## HfGd2O5 (001) (Cmcm), Gd-terminated, with O beneath
r²SCAN results
empty surface state depth below EC: 1.18 eV
azimuthally averaged tensile surface stress: 1.1 N/m

## MgSr3Ge2 (121) (Ibam), Sr-terminated, with Sr and SrMg beneath
r²SCAN results
empty surface state depth below EC: 0.22 eV
azimuthally averaged tensile surface stress: 0.9 N/m

## MnCuSbO6 (110) (P42nm), terminated by 3 O, with Cu2Mn2Sb2O6 beneath
r²SCAN+U results
empty surface state depth below EC: 0.47 eV
azimuthally averaged tensile surface stress: 2.2 N/m

## ZnMgLa2S5 (100) (Cmc21), ZnMgLa2S5-terminated, with ZnMgLa2S5 beneath
r²SCAN results
empty surface state depth below EC: 0.19 eV
azimuthally averaged tensile surface stress: -0.2 N/m

## AgHfF5 (Immm), (001) surface, ending in F over AgHfF3
r²SCAN results
empty surface state depth below EC: 0.42 eV
azimuthally averaged tensile surface stress: 0.6 N/m

## AlGa3P4 (100) (P-43m), terminated by a half-occupied layer of Ga, with 2 P beneath
r²SCAN results
empty surface state depth below EC: 0.63 eV
azimuthally averaged tensile surface stress: -0.2 N/m

## beta-tellurium dioxide (001) (Pbca), Te-terminated, with 2 O beneath
r²SCAN+rVV10 results
empty surface state depth below EC: 0.19 eV
azimuthally averaged tensile surface stress: -0.1 N/m

## CuYOTe (001) (P4/nmm), terminated by a half-occupied layer of Cu, with Te beneath
r²SCAN results
empty surface state depth below EC: 1.18 eV
azimuthally averaged tensile surface stress: -2.7 N/m

## IrSrBa2O6 (001) (C2/m), terminated by a half-occupied layer of Sr, with O beneath
r²SCAN results
empty surface state depth below EC: 0.15 eV
azimuthally averaged tensile surface stress: 1.3 N/m

## Sr5As2OS (101) (P4/mmm), terminated by a half-occupied layer of Sr2O, with Sr beneath
r²SCAN+rVV10 results
empty surface state depth below EC: 1.22 eV
azimuthally averaged tensile surface stress: -0.7 N/m

## BiBaO2Cl (101) (Cmcm), O-terminated, with BaBiCl beneath
r²SCAN results
empty surface state depth below EC: 0.52 eV
azimuthally averaged tensile surface stress: 0.4 N/m

## BaIr2Si9 (C2/c), (001) surface, ending in Si over 2 Si
r²SCAN results
empty surface state depth below EC: 0.20 eV
azimuthally averaged tensile surface stress: 0.3 N/m